| Compound | Case | Functional | Remark | O K-edge XAS onset shift vs. the same atom in the defect-free structure [eV] | O K-edge absorption centroid shift relative to the same atom without the defect [eV] |
|---|---|---|---|---|---|
| InGaZnO4 with an amorphous structure | O atom (neighbours Ga at 1.85 Å (which has 4 O), In at 2.15 Å (6 O), In at 2.37 Å (4 O), In at 2.44 Å (4 O); 3.06 Å from the defect) at an O vacancy (charge 0; the missing O was bonded to 2 In and 1 Zn; nearest metals In at 1.7 Å, In at 2.0 Å, Zn at 2.6 Å, Ga at 3.4 Å and Ga at 3.7 Å) | r2SCAN with a full core hole | such values missed their lab check; a learned potential made the glass | -0.69 | 0.03 |